K4Mg4As2BiSb (I4mm) / PET-OMat-S (machine-learned potential) / transverse sound velocity vt of the polycrystalline aggregate 2.121 km s⁻¹ / Debye temperature from elastic wave velocities 223.6 K
Cd5HgTe6 (P31m) / PET-OMAD-S (machine-learned potential) / transverse sound velocity vt of the polycrystalline aggregate 1.432 km s⁻¹ / Debye temperature from elastic wave velocities 147.7 K
TiNbTa8Mo2 (P-1) / PET-OMat-S (machine-learned potential) / transverse sound velocity vt of the polycrystalline aggregate 1.823 km s⁻¹ / Debye temperature from elastic wave velocities 235.1 K
Sc6GeTe4S (C2/m) / PET-OMat-S (machine-learned potential) / transverse sound velocity vt of the polycrystalline aggregate 2.453 km s⁻¹ / Debye temperature from elastic wave velocities 283.2 K